DFT results

compound & case & functional & remark & piezoelectric constant d33 [pm/V] \\
\hline
polar orthorhombic (Pca21) Hf0.5Zr0.5O2 with Al on 12.5% of the cation sites, Si on 6.25% of the cation sites and compensating vacancies on 3.12% of the O sites & stress-free, one quasi-random Hf13Zr13Al4Si2O62 cell, single domain, axis 1 the long one and 3 along the polarization as counted from fluorite & PBEsol & not checked against measurements; uncertain, as one strain is very soft; functionals disagree widely & -4.1 \\